Simulation summary

We ran PBEsol on NbZrSi2 (P21/m, monoclinic) and found that its density of states within about 0.2 eV of the Fermi energy is 0.470 states/eV per atom, its VRH shear modulus G is 101.8 GPa, its VRH-averaged elastic modulus E is 255.3 GPa, its polycrystalline Poisson's ratio ν (Hill average) is 0.254, its longitudinal wave velocity of the polycrystalline aggregate is 7.069 km s⁻¹ and its transverse elastic wave velocity in the polycrystal is 4.061 km s⁻¹.
When Zn3CaBa2O3S3 (R3, rhombohedral) is calculated with r2SCAN, the static k value is 11.7.
We ran PET-OMAD-S (machine-learned potential) on B2PAs (I-42d) (+1.6% biaxial strain in the (100) plane, other dimensions held) and found that its strain energy is 6.969 meV per atom and its average in-plane stress (tensile positive) is 5.319 GPa.
When Pd2PtSc (P4/mmm, tetragonal) is calculated with PET-OMat-S (machine-learned potential), the minimum optical phonon frequency ω_min at the Γ point (imaginary modes negative) is 119.5 cm-1.
When ordered Mg0.4Cd0.2Zn0.4Se (I-4m2, tetragonal) (lattice fixed to that of Mg2CdZn2S5) is calculated with r2SCAN, the average nearest-neighbor distance is 2.406 angstrom and the average of the 4 shortest interatomic distances from the Se site is 2.424 angstrom.
We ran PBE0 on ordered MgSe0.5Te0.5 (P3m1, trigonal) and found that its calculated direct gap Eg,dir is 3.284 eV.
When Pt2CdSi2 (C2/m, monoclinic) is calculated with HSE06, the calculated electronic band gap is 0.00 eV.
We ran PET-MAD-S 1.6+D3(BJ) (machine-learned potential) on ordered HgI2Br0.5Cl0.5 (P1, triclinic) and found that its bulk modulus B is 10 GPa.